r2SCAN predicts that Ba2Mg2PtZn5 (space group P4mm) has a total magnetic moment per atom of 0.00 μ_B/atom.
r2SCAN+rVV10 gives TlCuMnTe2 (space group I-4m2) a total magnetic moment per atom of 0.00 μ_B/atom.
r2SCAN gives YMgPt2 (space group Fm-3m) a total magnetic moment per atom of 0.00 μ_B/atom.
r2SCAN+rVV10 predicts that SrCaI4 (space group P2/m) has a total magnetic moment per atom of 0.00 μ_B/atom.
r2SCAN predicts that Na4Ag2S3 (space group C2) has a total magnetic moment per atom of 0.00 μ_B/atom.
r2SCAN predicts that ThCu2P2 (space group P-3m1) has a total magnetic moment per atom of 0.00 μ_B/atom.
r2SCAN+rVV10 predicts that NaTlGa2S4 (space group P4/mcc) has a total magnetic moment per atom of 0.00 μ_B/atom.
PBE predicts that CaPtAl (space group Pnma) has a total magnetic moment per atom of 0.00 μ_B/atom.
PBE gives Mg2ZnF6 (space group P42/mnm) a total magnetic moment per atom of 0.00 μ_B/atom.
r2SCAN gives Lu3MoO6(BO3) (space group P6_3) a total magnetic moment per atom of 0.00 μ_B/atom.
r2SCAN+rVV10 predicts that CsHoZnSe3 (space group Cmcm) (remark: 4f moments left out) has a total magnetic moment per atom of 0.00 μ_B/atom.
r2SCAN predicts that Rb3GdCu2S4 (space group R-3m) has a total magnetic moment per atom of 0.00 μ_B/atom.